Crystal, Space group, System, Theory, Remark, Result
Mo2S3Se, -, sheet, Stillinger-Weber (force field), -, mean 2D Young's modulus 96.77 N/m
In3BP2As2, Pmm2, -, r2SCAN, doubtful, average electron effective mass 0.07 m_0